DFT results

trigonal HfTaN (No. 156)
functional: r2SCAN meta-GGA
interband ε2 (0.5 eV): 32
interband ε2 (0.75 eV): 36
interband ε2 (1 eV): 38
interband ε2 (1.25 eV): 31
interband ε2 (1.5 eV): 27
interband ε2 (2 eV): 19